Calculated properties

PbInBr3 (Cmcm) by HSE06 with spin-orbit coupling => HSE06 band gap including spin-orbit coupling 2.16 eV, VBM spin splitting (HSE06) 0.000 meV, HSE06 Rashba coefficient α_R at the VBM 0.00 eV Å, HSE06 spin splitting at the conduction band minimum 0.000 meV, HSE06 conduction-band-edge Rashba constant 0.00 eV Å, HSE06 VBM valley splitting 0.000 meV